When tetragonal PtNiTi$_4$ (P4/mmm, #123) is calculated with DFT-r2SCAN, the cell volume per atom is 15.2 Å^3/atom.